Computed values

Ta3MnRu2 [P4/mmm], (110) surface, 4.3 Å film
functional: hybrid DFT (HSE06)
computed E_gap: 0.00 eV

Zr2NiCu [P21/m]
functional: hybrid DFT (HSE06)
remark: doubtful: it includes the strain energy of another functional's geometry
E_f: -0.26 eV/atom